## hexagonal InRhU (P-62m)
DFT-r2SCAN results
ΔE_f: -0.53 eV/atom

## monoclinic Na2O7Si3 (C2/c)
DFT-r2SCAN results
ΔE_f: -2.74 eV/atom

## orthorhombic AcNaO4Tc (Aem2)
DFT-r2SCAN results
ΔE_f: -2.45 eV/atom

## rhombohedral O25P6Si5 (R-3)
DFT-r2SCAN results
ΔE_f: -2.60 eV/atom